Calculated properties

formula; case; functional; remark; adsorption energy E_ads (negative = bound) [eV]; adsorption energy difference from the bare surface (positive if weaker) [eV]
AlCl3* on Al/Ir-terminated IrAl(110) precovered with 3.9 Al*/nm²; 1.02 nm² cell; RPBE//rev-vdW-DF2; "the same calculation in rev-vdW-DF2 missed its lab check on clean surfaces; it may split as it lands"; -1.58; -0.50